DFT results

NaCrO2 (C2/m), neutral O interstitial, 32-atom cell, from the pure elements / rSCAN (remark: doubtful: it includes the strain energy of another functional's geometry) / defect formation energy: 2.41 eV